{"formula": "monoclinic Sr2LaSbO6", "sg": "P21/c, no. 14", "xc": "r2SCAN", "degree of elongation of the equilibrium particle shape": 1.011, "equilibrium crystal shape (ECS) flatness": 1.03, "proportion of the equilibrium particle surface occupied by the dominant facet type [%]": 26, "weighted surface energy of the Wulff shape [J/m^2]": 1.06, "formation energy ΔEf for a 5 nm crystallite [eV/atom]": -2.724, "sphericity Ψ of the equilibrium particle shape": 0.94}
{"formula": "Cd3As2", "sg": "Ia-3", "xc": "r²SCAN+rVV10", "degree of elongation of the equilibrium particle shape": 1, "equilibrium crystal shape (ECS) flatness": 1, "proportion of the equilibrium particle surface occupied by the dominant facet type [%]": 61, "weighted surface energy of the Wulff shape [J/m^2]": 0.542, "formation energy ΔEf for a 5 nm crystallite [eV/atom]": -0.028, "sphericity Ψ of the equilibrium particle shape": 0.93}
{"formula": "tetragonal Pt5Cu4", "sg": "I4/mmm, no. 139", "xc": "r2SCAN", "degree of elongation of the equilibrium particle shape": 1.02, "equilibrium crystal shape (ECS) flatness": 1, "weighted surface energy of the Wulff shape [J/m^2]": 1.706, "formation energy ΔEf for a 5 nm crystallite [eV/atom]": 0.071, "sphericity Ψ of the equilibrium particle shape": 0.93}
{"formula": "telluronevskite (Bi3TeSe2)", "sg": "P-3m1", "xc": "r²SCAN+rVV10", "degree of elongation of the equilibrium particle shape": 1, "equilibrium crystal shape (ECS) flatness": 2.98, "proportion of the equilibrium particle surface occupied by the dominant facet type [%]": 60, "weighted surface energy of the Wulff shape [J/m^2]": 0.29, "formation energy ΔEf for a 5 nm crystallite [eV/atom]": -0.229, "sphericity Ψ of the equilibrium particle shape": 0.73}